Calculated properties

nitrogen vacancy near the interface of silicon (001) with Si2N2O, 2.4 Å from interface 1 in a-Si2N2O, coordinated by 3 Si by HSE06 hybrid DFT (remark: one site in one model; one charge is only metastable; the defect moves or rebonds away from this site; this method missed its lab check) -> ε(+1/-1) − E_VBM, a-Si2N2O 2.82 eV, CTL (+1/-1) depth below the a-Si2N2O CBM 2.19 eV